Calculated properties

lithium silver lead fluoride LiAg2PbF8 (space group P1); r2SCAN shifted to the HSE06 gap; computed blueshift of the absorption onset from the bandgap: 0.01 eV; threshold energy for direct absorption of 10 per micrometer: 1.30 eV; direct-transition absorption coefficient α(589 nm): 0.94 per μm; ideal PCE at 0.5 μm absorber thickness (direct transitions only): 30.9 %